DFT results

K3RbAuBr2Cl [Pm, no. 6] / rVV10 (remark: doubtful: it includes the strain energy of another functional's geometry) / energy of mixing from Rb4AuBr2Cl and K4AuBr2Cl in the P2/m structure: 1.476 meV/atom